{"compound": "orthorhombic C4 Si3 Ti1", "space_group": "Amm2, No. 38", "method": "DFT-PBEsol", "volume [Å³/atom]": 11.0}
{"compound": "monoclinic Ca6 S5", "space_group": "C2/m, No. 12", "method": "HISS", "calculated smallest direct gap [eV]": 1.174}
{"compound": "monoclinic Al3 Ga1 P3 Sb1", "space_group": "Cm, No. 8", "system": "at 2 GPa", "method": "DFT-PBEsol", "volume [Å³/atom]": 21.8}
{"compound": "trigonal Cl1 I5 P3 Rh3", "space_group": "P31m, No. 157", "method": "r2SCAN+D3(BJ)", "volume [Å³/atom]": 24.8}